First-principles data

We ran DFT-PBEsol on rhombohedral Ta<sub>7</sub>Cr<sub>6</sub>(10-11) surface (R-3m, rhombohedral) (d<sub>slab</sub> = 12.6 Å) and found that its calculated band gap is 0.00 eV.

We ran DFT (LDA) on tetragonal Y<sub>5</sub>Au<sub>4</sub>Al (P4/mmm, tetragonal) and found that its calculated band gap is 0.00 eV.

When monoclinic Sc<sub>5</sub>GaN<sub>6</sub>(010) surface (C2/m, monoclinic) (d<sub>slab</sub> = 14.1 Å) is calculated with hybrid DFT (HSE06), the calculated band gap is 1.63 eV.

When tetragonal Ir<sub>3</sub>RhIn<sub>4</sub> (I4/mmm, tetragonal) is calculated with DFT-PBEsol, the calculated band gap is 0.00 eV.

When monoclinic FeMnPtPd<sub>2</sub>Ni<sub>3</sub> (Pm, monoclinic) is calculated with hybrid DFT (HSE06) (remark: doubtful: the cell isn't fully relaxed), the calculated band gap is 0.00 eV.

When tetragonal TaRh<sub>2</sub>Al (I4/mmm, tetragonal) is calculated with hybrid DFT (HSE06), the calculated band gap is 0.00 eV.

When tetragonal Pd<sub>4</sub>Ni<sub>5</sub> (I4/mmm, tetragonal) is calculated with DFT (r2SCAN), the calculated band gap is 0.00 eV.

We ran DFT-PBEsol on monoclinic Pt<sub>4</sub>Cu<sub>3</sub>Al(100) surface (C2/m, monoclinic) (d<sub>slab</sub> = 9.9 Å) and found that its calculated band gap is 0.00 eV.